Calculated properties

formula, space group, theory, average volume per atom [Å3/atom]
Ni₃FeS₄, "P4̄3m, #215", r2SCAN, 17.1